{"compound": "FeNi5B4", "space_group": "C2/m", "method": "PBEsol", "mean distance from Fe to its 4 nearest neighbours [Å]": 2.028, "mean distance from Ni to its 4 nearest neighbours [Å]": 2.129}
{"compound": "Zr-Mo-Au compound Zr2MoAu", "space_group": "#123", "system": "(110) face, t_film = 9.6 Å", "method": "r²SCAN+SOC", "density of states within about 0.2 eV of the Fermi level [states/eV per atom]": 0.841}
{"compound": "Mo4Cr5", "space_group": "I4/mmm", "method": "HSE06", "density of states within about 0.4 eV of the Fermi level [states/eV per atom]": 0.481}
{"compound": "titanium platinum selenide TiPt4Se10", "space_group": "#164", "method": "BEEF-vdW", "density of states within about 0.4 eV of the Fermi level [states/eV per atom]": 0.287}
{"compound": "Sc3Cu2AgSe6", "space_group": "P-31m", "method": "r²SCANh", "remark": "doubtful: it includes the strain energy of another functional's geometry", "energy of mixing from ScCuSe2 and ScAgSe2 in the P-3m1 structure [meV/atom]": 17.92}
{"compound": "β-Cr2N", "space_group": "P-31m", "system": "Ti substituting for Cr, 1 in 18", "method": "PBEsol", "substitution energy [eV]": -1.47}
{"compound": "barium scandium bismuth oxide Ba4ScBi3O12", "space_group": "#229", "system": "neutral scandium antisite on the bismuth site, 40 atoms per supercell, pure elements as reference", "method": "HSE06", "remark": "doubtful: it includes the strain energy of another functional's geometry", "formation energy [eV]": -7.42}
{"compound": "yttrium boride YB6", "space_group": "#221", "system": "substitutional lead impurity at the yttrium site, site fraction 1/8", "method": "r2SCAN", "lattice constant a [Å]": 4.104, "mean distance from the doped site to its 24 nearest neighbours [Å]": 3.031, "change in volume per atom [%]": 1.131}